DFT results

We ran PBEsol on HSE06 geometries on the boron-boron pair (B_C–B_Si) in 3C-CSi [F-43m, no. 216] (3C polytype, charge +1, spin 1/2, about Cs symmetry, nucleus: C with 4 Si at 1.88 to 1.89 Å, 6.16 Å from the atom with the most spin, mean of 2 alike) (remark: probably depends on the cell's size) and found that its ¹³C isotropic hyperfine parameter a_iso is 1.81 MHz, its ¹³C anisotropic hyperfine parameter b (A∥ = a + 2b) is 2.22 MHz and its net spin within the atom's Voronoi cell is 0.020 electrons. We ran r2SCAN on HSE06 geometries on selenium at a substitutional site (Se_C) in C [Fd-3m, no. 227] (charge +1, spin 1/2, about Cs symmetry, nucleus: C with 4 C at 1.54 to 1.57 Å, 2.93 Å from the atom with the most spin) (remark: in a test radical the isotropic part was over 25% off the all-electron value) and found that its ¹³C isotropic hyperfine parameter a_iso is 38.2 MHz and its ¹³C anisotropic hyperfine parameter b (A∥ = a + 2b) is 1.03 MHz.